Calculated properties

formula & symmetry & case & method & calculated band-gap energy [eV] \\
\hline
GaAl$_2$Sb$_3$ & I$\bar{4}$m2, No. 119 & at p = 1.5 GPa & GW (G0W0@r2SCAN) & 1.57 \\